rock-salt HfN (Fm-3m), Sc substituting for Hf, 1 in 27
functional: GGA-PBE
lattice constant a: 4.546 Å
average distance from the dopant site to its 6 nearest neighbors: 2.273 Å
relative change in volume per atom: -0.100 %

LaSO (110) surface (Cmce, no. 64), 8.2-Å-thick slab
functional: GGA-PBE
ionization potential (IP): 3.79 eV